Computed values

We ran ωB97M-V/SMD//B3LYP-D4 on the first intermediate along the aqueous F⁻-mediated breaking of the Si-Si bond in SiH₂(SiH₃)-SiH₃ (model cluster for silicon) (4 further explicit waters, etchant at 1 mol/L, associative path; at this point: adduct) and found that its WBI of the Si–Si bond to the leaving group is 0.98, its intrinsic atomic orbital (IAO) charge on the Si center is 0.42 e, its leaving-silicon IAO charge is 0.34 e and its WBI(Si–F, new bond) is 0.27.
We ran ωB97M-V/SMD//B3LYP-D4 on the intermediate in the aqueous oxidation of the Si-Si bond of SiH2-SiH2 in the ring SiH2(SiH2)5 (a cluster model of amorphous silicon) by H2O2 (3 further explicit waters, etchant at 1 mol/L, multistep oxidation; at this point: adduct) and found that its WBI of the Si–Si bond to the leaving group is 0.93, its intrinsic atomic orbital (IAO) charge on the Si center is 0.46 e, its leaving-silicon IAO charge is 0.15 e and its WBI(Si–O, new bond) is 0.31.
We ran ωB97M-V/SMD//B3LYP-D4 on the second intermediate in the aqueous cleavage of the Si-Si bond of Si(OH)-Si at a corner of a ten-atom cage cut from silicon and capped with H, as on a (111) face (a cluster model of silicon) by NH2O⁻ (3 further explicit waters, etchant at 1 mol/L, associative path; at this point: with the bond broken and a new group on the center) and found that its WBI of the Si–Si bond to the leaving group is 0.27, its intrinsic atomic orbital (IAO) charge on the Si center is 0.99 e and its leaving-silicon IAO charge is -0.23 e.
When the transition state in the aqueous cleavage of the Si-Si bond of SiH2(SiH3)-SiH3 (a cluster model of silicon) by water (no further explicit waters, etchant at 1 mol/L, direct path with no adduct; at this point: Si-O forms, Si-Si breaks and H transfer) is calculated with ωB97M-V/SMD//B3LYP-D4, the WBI of the Si–Si bond to the leaving group is 0.33, the intrinsic atomic orbital (IAO) charge on the Si center is 0.67 e, the leaving-silicon IAO charge is -0.13 e and the Wiberg bond index of the forming Si–O bond is 0.49.
We ran ωB97M-V/SMD//B3LYP-D4 on the transition state in the aqueous cleavage of the Si-Si bond of SiH2(OH)-SiH3 (a cluster model of silicon) by acid hydrolysis with H3O⁺ (3 further explicit waters, etchant at 1 mol/L, direct path with no adduct; at this point: Si-O forms, Si-Si breaks and 3 H transfers) and found that its WBI of the Si–Si bond to the leaving group is 0.23, its intrinsic atomic orbital (IAO) charge on the Si center is 1.31 e, its leaving-silicon IAO charge is -0.25 e and its Wiberg bond index of the forming Si–O bond is 0.66.
We ran ωB97M-V/SMD//B3LYP-D4 on the first transition state in the aqueous oxidation of the Si-Si bond of SiH2(OH)-SiH3 (a cluster model of silicon) by H2O2 with HF (3 further explicit waters, etchant at 1 mol/L, its parts already together, multistep oxidation; at this point: Si-O forms and 5 H transfers) and found that its WBI of the Si–Si bond to the leaving group is 0.97, its intrinsic atomic orbital (IAO) charge on the Si center is 0.83 e, its leaving-silicon IAO charge is 0.34 e and its Wiberg bond index of the forming Si–O bond is 0.19.
When Si(OH)₃-SiH₂SiH₃ (Si cluster model), second transition state of Si-Si bond hydrolysis in water (3 further explicit waters, in pure water, associative path; at this point: Si-Si breaks and H transfer) is calculated with ωB97M-V/SMD//B3LYP-D4, the WBI of the Si–Si bond to the leaving group is 0.36, the intrinsic atomic orbital (IAO) charge on the Si center is 1.80 e and the leaving-silicon IAO charge is -0.28 e.
When the first transition state in the aqueous oxidation of the Si-Si bond of Si(SiH₃)₂F-SiH₃ (a cluster model of silicon) by H₂SO₅ (3 further explicit waters, etchant at 1 mol/L, its parts already together, multistep oxidation; at this point: Si-O forms and H transfer) is calculated with ωB97M-V/SMD//B3LYP-D4 (remark: the vibrations don't confirm a saddle), the WBI of the Si–Si bond to the leaving group is 0.92, the intrinsic atomic orbital (IAO) charge on the Si center is 0.61 e, the leaving-silicon IAO charge is 0.36 e and the Wiberg bond index of the forming Si–O bond is 0.43.
We ran ωB97M-V/SMD//B3LYP-D4 on the intermediate in the aqueous oxidation of the Si-Si bond of SiHF2-SiH3 (a cluster model of silicon) by H2O2 with HF (3 further explicit waters, etchant at 1 mol/L, its parts already together, multistep oxidation; at this point: adduct) and found that its WBI of the Si–Si bond to the leaving group is 0.92, its intrinsic atomic orbital (IAO) charge on the Si center is 1.30 e, its leaving-silicon IAO charge is 0.31 e and its WBI(Si–O, new bond) is 0.42.
We ran ωB97M-V/SMD//B3LYP-D4 on the first intermediate in the aqueous cleavage of the Si-Si bond of SiF3-SiH3 (a cluster model of silicon) by water (helped by NH3) (3 further explicit waters, etchant at 1 mol/L, associative path; at this point: adduct) and found that its WBI of the Si–Si bond to the leaving group is 0.89, its intrinsic atomic orbital (IAO) charge on the Si center is 1.62 e, its leaving-silicon IAO charge is 0.28 e and its WBI(Si–O, new bond) is 0.72.
We ran ωB97M-V/SMD//B3LYP-D4 on the second intermediate in the aqueous cleavage of the Si-Si bond of SiH2-Si on an edge of a ten-atom cage cut from silicon and capped with H, as on a (100) face (a cluster model of silicon) by F⁻ with NH4⁺ (3 further explicit waters, etchant at 1 mol/L, its parts already together, associative path; at this point: with the bond broken and a new group on the center) and found that its WBI of the Si–Si bond to the leaving group is 0.05, its intrinsic atomic orbital (IAO) charge on the Si center is 0.88 e, its leaving-silicon IAO charge is -0.33 e and its WBI(Si–F, new bond) is 0.56.
We ran ωB97M-V/SMD//B3LYP-D4 on the first intermediate in the aqueous cleavage of the Si-Si bond of Si(OH)3-SiH2PH2 (a cluster model of phosphorus-doped silicon) by HF (3 further explicit waters, etchant at 1 mol/L, associative path; at this point: adduct) and found that its WBI of the Si–Si bond to the leaving group is 0.85, its intrinsic atomic orbital (IAO) charge on the Si center is 1.56 e, its leaving-silicon IAO charge is 0.27 e and its WBI(Si–F, new bond) is 0.45.
We ran ωB97M-V/SMD//B3LYP-D4 on the second transition state in the aqueous cleavage of the Si-Si bond of Si(OH)2-Si on an edge of a ten-atom cage cut from silicon and capped with H, as on a (100) face (a cluster model of silicon) by HF2⁻ with NH4⁺ (3 further explicit waters, etchant at 1 mol/L, its parts already together, associative path; at this point: Si-Si breaks) and found that its WBI of the Si–Si bond to the leaving group is 0.34, its intrinsic atomic orbital (IAO) charge on the Si center is 1.47 e and its leaving-silicon IAO charge is -0.38 e.
When the first intermediate in the aqueous cleavage of the Si-Si bond of Si(OH)F-Si on an edge of a ten-atom cage cut from silicon and capped with H, as on a (100) face (a cluster model of silicon) by water (helped by H3PO4) (3 further explicit waters, etchant at 1 mol/L, associative path; at this point: adduct) is calculated with ωB97M-V/SMD//B3LYP-D4, the WBI of the Si–Si bond to the leaving group is 0.90, the intrinsic atomic orbital (IAO) charge on the Si center is 1.16 e and the leaving-silicon IAO charge is -0.02 e.
We ran ωB97M-V/SMD//B3LYP-D4 on the intermediate in the aqueous oxidation of the Si-Si bond of SiH2F-SiH3 (a cluster model of silicon) by peracetic acid with HF (3 further explicit waters, etchant at 1 mol/L, its parts already together, multistep oxidation; at this point: adduct) and found that its WBI of the Si–Si bond to the leaving group is 0.93, its intrinsic atomic orbital (IAO) charge on the Si center is 0.92 e, its leaving-silicon IAO charge is 0.32 e and its WBI(Si–O, new bond) is 0.36.
We ran ωB97M-V/SMD//B3LYP-D4 on the second transition state in the aqueous oxidation of the Si-Si bond of Si(SiH3)3-SiH3 (a cluster model of silicon) by H2O2 with NH3 (3 further explicit waters, etchant at 1 mol/L, its parts already together, multistep oxidation; at this point: Si-O forms, Si-Si breaks and O-O breaks) and found that its WBI of the Si–Si bond to the leaving group is 0.69, its intrinsic atomic orbital (IAO) charge on the Si center is -0.20 e, its leaving-silicon IAO charge is 0.66 e and its Wiberg bond index of the forming Si–O bond is 0.16.
We ran ωB97M-V/SMD//B3LYP-D4 on the first transition state in the aqueous oxidation of the Si-Si bond of SiH(OH)-Si on an edge of a ten-atom cage cut from silicon and capped with H, as on a (100) face (a cluster model of silicon) by H2O2 with F⁻ (3 further explicit waters, etchant at 1 mol/L, its parts already together, multistep oxidation; at this point: Si-O forms and 2 H transfers) and found that its WBI of the Si–Si bond to the leaving group is 0.93, its intrinsic atomic orbital (IAO) charge on the Si center is 0.78 e, its leaving-silicon IAO charge is 0.00 e and its Wiberg bond index of the forming Si–O bond is 0.30.
When the second transition state in the aqueous oxidation of the Si-Si bond of SiF3-SiH2SiH3 (a cluster model of silicon) by peracetic acid (3 further explicit waters, etchant at 1 mol/L, multistep oxidation; at this point: 2 Si-O bonds form, Si-Si breaks and O-O breaks) is calculated with ωB97M-V/SMD//B3LYP-D4, the WBI of the Si–Si bond to the leaving group is 0.69, the intrinsic atomic orbital (IAO) charge on the Si center is 1.74 e, the leaving-silicon IAO charge is 0.15 e and the Wiberg bond index of the forming Si–O bond is 0.04.
We ran ωB97M-V/SMD//B3LYP-D4 on the first intermediate in the aqueous oxidation of the Si-Si bond of SiF3-SiF3 (a cluster model of silicon) by H2O2 (3 further explicit waters, etchant at 1 mol/L, multistep oxidation; at this point: adduct) and found that its WBI of the Si–Si bond to the leaving group is 0.82, its intrinsic atomic orbital (IAO) charge on the Si center is 1.59 e, its leaving-silicon IAO charge is 1.57 e and its WBI(Si–O, new bond) is 0.31.
We ran ωB97M-V/SMD//B3LYP-D4 on the first intermediate in the aqueous cleavage of the Si-Si bond of SiF3-SiH2CH3 (a cluster model of carbon-doped silicon) by F⁻ (3 further explicit waters, etchant at 1 mol/L, associative path; at this point: adduct) and found that its WBI of the Si–Si bond to the leaving group is 0.89, its intrinsic atomic orbital (IAO) charge on the Si center is 1.67 e and its leaving-silicon IAO charge is 0.51 e.
We ran ωB97M-V/SMD//B3LYP-D4 on the second transition state in the aqueous oxidation of the Si-Si bond of SiH(OH)-SiH2 in the ring SiH(OH)(SiH2)5 (a cluster model of amorphous silicon) by HO2⁻ (3 further explicit waters, etchant at 1 mol/L, multistep oxidation; at this point: Si-O forms, Si-Si breaks, O-O breaks and H transfer) and found that its WBI of the Si–Si bond to the leaving group is 0.62, its intrinsic atomic orbital (IAO) charge on the Si center is 0.94 e and its leaving-silicon IAO charge is 0.09 e.
When the third transition state in the aqueous cleavage of the Si-Si bond of SiH2-SiH2 in the ring SiH2(SiH2)5 (a cluster model of amorphous silicon) by HF2⁻ (3 further explicit waters, etchant at 1 mol/L, associative path; at this point: 2 H transfers) is calculated with ωB97M-V/SMD//B3LYP-D4, the WBI of the Si–Si bond to the leaving group is 0.04, the intrinsic atomic orbital (IAO) charge on the Si center is 0.87 e and the leaving-silicon IAO charge is -0.10 e.